Computed values

Calculations on TaW2Mo8 (#12) with SevenNet-l3i5 (machine-learned potential) (remark: without LO-TO splitting) yield a highest Γ-point phonon frequency of 219 cm-1.

With PET-OMat-S+D3(BJ) (machine-learned potential), we obtain for C15H10O2 (#2) (under 1 GPa pressure) (remark: without LO-TO splitting) a highest Γ-point phonon frequency of 3173 cm-1.

Calculations on C29H23OP (#9) with PET-OMAD-S+D3(BJ) (machine-learned potential) (remark: doubtful: the cell isn't fully relaxed; without LO-TO splitting) yield a highest Γ-point phonon frequency of 3111 cm-1.

Calculations on PtZn8 (I4/mmm) with GGA-PBEsol (remark: without LO-TO splitting) yield a highest Γ-point phonon frequency of 192 cm-1.

Calculations on Sc3Te4 (#220) with r2SCAN meta-GGA (remark: without LO-TO splitting) yield a highest Γ-point phonon frequency of 205 cm-1.

Calculations on Cu5AgP (P4/mmm) with PET-OMat-S (machine-learned potential) (remark: without LO-TO splitting) yield a highest Γ-point phonon frequency of 314 cm-1.

With r2SCAN meta-GGA, we obtain for delta-titanium hydride (+2% uniaxial deformation along [110], cell otherwise fixed) (remark: doubtful: the cells may differ in a second way, such as a distortion that only some of them made, so their differences needn't come from the stated change; without LO-TO splitting) a highest Γ-point phonon frequency of 1327 cm-1.

With r2SCAN meta-GGA, we obtain for MnCo4Fe4 (#139) (remark: doubtful: it relaxed to a cell whose proportions differ from the given one's by over 8%; without LO-TO splitting) a highest Γ-point phonon frequency of 284 cm-1.